Calculated properties

| crystal | space group | system | functional | electronic DOS in a window of about ±0.4 eV centered on the Fermi energy [states/eV per atom] |
|---|---|---|---|---|
| SrRh6Ge3Si | P-6m2 | neutral Si interstitial, 33-atom cell | r2SCAN | 0.352 |